crystal; space group; functional; remark; mixing enthalpy with respect to R-3c La2O3 and R-3c Sc2O3 [meV/atom]
LaScO3; R3c, rhombohedral; MACE-MPA-0 (machine-learned potential); doubtful: the cell and its end members may not have kept one structure; -51.61